First-principles data

Within r²SCAN, an Al<sub>3</sub>Sc<sub>4</sub>Y<sub>2</sub>C<sub>3</sub>(110) slab (C2/c) (outermost layer Al, subsurface Y, C, Y, Al, Y, C, Sc, Sc and C and, on the other side, outermost layer Y, subsurface C and Sc) is found to have a mean surface energy of 1.54 J/m² and a mean tensile surface stress averaged over directions of 0.6 N/m.
a MoP(101) slab (I4<sub>1</sub>md) (outermost layer a half-occupied layer of P, subsurface Mo and, on the other side, outermost layer a half-occupied layer of P, subsurface P and Mo) was studied in r²SCAN, where its mean surface energy equals 2.31 J/m² and its mean tensile surface stress averaged over directions equals 2.2 N/m.
a Mn<sub>3</sub>WSc<sub>2</sub>(110) slab (C2/m) (outermost layer a half-occupied layer of Mn, subsurface Sc) was studied in r²SCAN, where its mean surface energy equals 1.92 J/m² and its mean tensile surface stress averaged over directions equals 1.4 N/m.
a Ti<sub>2</sub>Zr<sub>2</sub>GeSi(101) slab (P4mm) (outermost layer Ti, subsurface GeSi, Ti and Zr and, on the other side, outermost layer Zr, subsurface Zr and Ti) was studied in r²SCAN, where its mean surface energy equals 2.31 J/m² and its mean tensile surface stress averaged over directions equals 1.1 N/m.
Within r²SCAN, an AgIrY<sub>2</sub>C(100) slab (P4/mmm) (outermost layer YIrC, subsurface YAg and, on the other side, outermost layer YAg, subsurface YIrC) is found to have a mean surface energy of 1.18 J/m² and a mean tensile surface stress averaged over directions of 1.9 N/m.
Within r2SCAN+rVV10, an AuLaSb<sub>2</sub>(001) slab (P4/nmm) (outermost layer La, subsurface Sb and, on the other side, outermost layer 2 Sb, subsurface La) is found to have a mean surface energy of 1.04 J/m² and a mean tensile surface stress averaged over directions of -1.0 N/m.
a GaSr<sub>2</sub>Si<sub>3</sub>(100) slab (Pmm2) (outermost layer SrSi<sub>2</sub>, subsurface SrGaSi and, on the other side, outermost layer SrGaSi, subsurface SrSi<sub>2</sub>) was studied in r²SCAN, where its mean surface energy equals 0.59 J/m² and its mean tensile surface stress averaged over directions equals 0.9 N/m.
Within r²SCAN, a Cd<sub>2</sub>Ge<sub>2</sub>AsP<sub>3</sub>(11-1) slab (C2) (outermost layer As, subsurface CdGe and, on the other side, outermost layer CdP, subsurface Ge) is found to have a mean surface energy of 0.69 J/m², an empty surface states below conduction bottom of 0.18 eV and a mean tensile surface stress averaged over directions of 0.8 N/m.
Within r²SCAN, a HfScGe<sub>2</sub>(001) slab (Amm2) (outermost layer Sc, subsurface Ge and, on the other side, outermost layer Hf, subsurface Ge) is found to have a mean surface energy of 1.29 J/m² and a mean tensile surface stress averaged over directions of 0.7 N/m.
Within r²SCAN, a Mn<sub>13</sub>Si<sub>3</sub>(101) slab (P4mm) (outermost layer Mn<sub>6</sub>Si<sub>2</sub>, subsurface Mn<sub>7</sub>Si and, on the other side, outermost layer Mn<sub>7</sub>Si, subsurface Mn<sub>6</sub>Si<sub>2</sub>) is found to have a mean surface energy of 1.66 J/m² and a mean tensile surface stress averaged over directions of -0.4 N/m.
Within r²SCAN, a FeNbGe(011) slab (Amm2) (outermost layer a half-occupied layer of Fe, subsurface Ge and, on the other side, outermost layer a half-occupied layer of Fe, subsurface FeNbGe) is found to have a mean surface energy of 2.23 J/m² and a mean tensile surface stress averaged over directions of 1.7 N/m.
The (101) surface of CaRh2Sn2 (P4/nmm) (ending in 2 Ca over RhSn and, on the other side, ending in RhSn over RhSn and RhSn) was studied in r²SCAN, where its mean surface energy equals 1.11 J/m² and its mean tensile surface stress averaged over directions equals 0.7 N/m.
a TiP<sub>2</sub>(001) slab (Pnma) (outermost layer a half-occupied layer of P, subsurface P and, on the other side, outermost layer a half-occupied layer of P, subsurface P and Ti) was studied in r²SCAN, where its mean surface energy equals 1.30 J/m² and its mean tensile surface stress averaged over directions equals 2.7 N/m.
Within r²SCAN, a PbCuHo(10-12) slab (P6<sub>3</sub>mc) (outermost layer Cu, subsurface Pb and, on the other side, outermost layer Pb, subsurface Ho<sub>2</sub>Cu) is found to have a mean surface energy of 1.14 J/m² and a mean tensile surface stress averaged over directions of 1.1 N/m.
a hexagonal VBaSe<sub>3</sub>(20-21) slab (P6<sub>3</sub>/mmc) (outermost layer Se (out of BaSe<sub>3</sub>), subsurface BaSe (out of BaSe<sub>3</sub>) and V and, on the other side, outermost layer 2 Se (out of BaSe<sub>3</sub>), subsurface V, BaSe<sub>2</sub> (out of BaSe<sub>3</sub>) and V) was studied in r²SCAN, where its mean surface energy equals 0.25 J/m² and its mean tensile surface stress averaged over directions equals 0.5 N/m.
a CuSi<sub>2</sub>P<sub>3</sub>(110) slab (Cc) (outermost layer P, subsurface Si and P and, on the other side, outermost layer Cu, subsurface P and Cu) was studied in r²SCAN, where its mean surface energy equals 1.12 J/m² and its mean tensile surface stress averaged over directions equals 1.4 N/m.
Within r²SCAN, the (010) surface of Fe5CoGe6 (P2/m) (ending in half a plane of Ge over Fe5CoGe2) is found to have a mean surface energy of 1.18 J/m² and a mean tensile surface stress averaged over directions of 2.2 N/m.
Within r²SCAN, the (001) surface of Sc2Mg2AgAu2Zn (P-4m2) (ending in ScMg over AuZn and, on the other side, ending in AgAu over ScMg) is found to have a mean surface energy of 1.37 J/m² and a mean tensile surface stress averaged over directions of 1.4 N/m.
Within r2SCAN+rVV10, a PdLa<sub>2</sub>Sb<sub>2</sub>(0001) slab (P6<sub>3</sub>mc) (outermost layer a half-occupied layer of La, subsurface Sb, La and Pd and, on the other side, outermost layer a half-occupied layer of La, subsurface Sb) is found to have a mean surface energy of 1.39 J/m² and a mean tensile surface stress averaged over directions of -0.2 N/m.
Within r²SCAN, a Laves phase Cu<sub>3</sub>Mg<sub>2</sub>Si(10-11) slab (outermost layer MgCu, subsurface Si and, on the other side, outermost layer Mg, subsurface 2 Cu) is found to have a mean surface energy of 1.52 J/m² and a mean tensile surface stress averaged over directions of 1.4 N/m.
Within r²SCAN, the (101) surface of MgZr2Ti (P4/mmm) (ending in Zr over Mg and, on the other side, ending in Ti over Zr) is found to have a mean surface energy of 1.66 J/m² and a mean tensile surface stress averaged over directions of 1.6 N/m.
a Tl<sub>3</sub>Eu(100) slab (Pm-3m) (outermost layer EuTl, subsurface 2 Tl and, on the other side, outermost layer 2 Tl, subsurface EuTl) was studied in r²SCAN, where its mean surface energy equals 0.59 J/m² and its mean tensile surface stress averaged over directions equals 0.7 N/m.
Within r2SCAN+rVV10, a Bi<sub>5</sub>SnLa<sub>8</sub>(101) slab (I-4) (outermost layer Bi, subsurface LaBi and, on the other side, outermost layer La, subsurface Bi and 2 La) is found to have a mean surface energy of 0.97 J/m² and a mean tensile surface stress averaged over directions of 0.4 N/m.
Within r²SCAN, a GaPtV<sub>6</sub>(110) slab (Pm-3) (outermost layer 2 V, subsurface PtGa and, on the other side, outermost layer 2 V, subsurface 2 V and PtGa) is found to have a mean surface energy of 2.72 J/m² and a mean tensile surface stress averaged over directions of 0.2 N/m.